Calculated properties

Calculations on Y7Mn8ScTe8O48 (space group P-1) with r2SCAN+U (remark: the magnetic order is undecided) yield a max. atomic moment of 3.36 μ_B, a saturation magnetization of 0.00 T and an energy advantage of parallel spin alignment over the best alternative arrangement of -1 meV per magnetic atom.